DFT results

compound	symmetry	system	method	remark	highest zone-center phonon [cm-1]
Ga4CO4	I-4	+1.5% uniaxial strain along [110]	GGA-PBEsol	without LO-TO splitting	750
monoclinic GePbSe$_2$Sn$_2$Te$_2$	Pm	+1.6% (001) biaxial strain	rVV10	without LO-TO splitting	173
trigonal CGe$_4$Sn$_3$	P3m1	at 3 GPa	SevenNet-0 (machine-learned potential)	doubtful: it relaxed to a cell whose proportions differ from the given one's by over 8%; without LO-TO splitting	517
trigonal Ba$_2$CF$_2$N$_2$	P$\bar{3}$m1	-	GGA-PBEsol	without LO-TO splitting	2088
trigonal Al$_3$As$_2$In$_3$Sb$_4$	P3m1	-	GGA-PBEsol	without LO-TO splitting	345
tetragonal Sc$_2$ZnZr$_3$	P4/mmm	-	GGA-PBEsol	without LO-TO splitting	190
monoclinic Hf$_3$O$_8$Sr$_2$	C2/m	at 3 GPa	r²SCAN	without LO-TO splitting	676
rhombohedral F$_6$GaTl	R$\bar{3}$	-	HSE	without LO-TO splitting	612
trigonal Hg$_4$SSe$_3$	P3m1	-	GGA-PBEsol	without LO-TO splitting	246
1T-vanadium(IV) selenide	-	+1.6% biaxial (0001) strain at constant perpendicular cell length	HSE06+D3(BJ)	without LO-TO splitting	344
tetragonal Co$_2$P$_2$Y	I4/mmm	-	r²SCAN	without LO-TO splitting	383
TaTiPd2	P4mm	-	PET-MAD-S 1.6 (machine-learned potential)	without LO-TO splitting	253
orthorhombic MgSb$_2$Sr$_2$	Cmc2$_1$	-	PET-OMat-S (machine-learned potential)	without LO-TO splitting	240
RbNaZn2P2	P4mm	-	LDA	without LO-TO splitting	305
Ba2La4SO7	R3m	+3% biaxial strain in the (0001) plane	HSE	without LO-TO splitting	449
CuNb2Sb3	P-4m2	-	LDA	without LO-TO splitting	236